Computed values

transition state of the gas-phase ligand exchange HfCl4 + SiH3N(CH3)2 → Hf(N(CH3)2)Cl3 + SiH3Cl, reaction path with spin multiplicity 1
functional: ωB97X-D3(BJ)
length of the breaking Hf–Cl bond: 2.70 angstrom
breaking-bond Hf-Cl MBO: 0.36
length of the breaking Si–N bond: 2.38 angstrom
breaking-bond Si-N MBO: 0.30
Hf-N distance (forming bond): 2.07 angstrom
MBO(Hf···N) for the bond being formed: 0.85